Calculated properties

Formula; Symmetry; System; Functional; Remark; Result
BaSnO₃ (barium tin oxide); R3̄c; on the lattice of PbSnO3; DFT (PBEsol); -; "⟨dNN⟩ 2.195 angstrom; ⟨d⟩ from the Ba site to its 3 NNs 2.831 angstrom"
Hg₃ZnSe₂STe; Cm; -; DFT (LDA); doubtful: it includes the strain energy of another functional's geometry; ΔHf -0.25 eV/atom
PtPdAgZn; Pmmm; -; PET-OMAD-S (machine-learned potential); -; ΔHf -0.26 eV/atom
Hf₂Nb₃Pt; R3̄m; -; HSEsol; -; average volume per atom 18.5 A^3/atom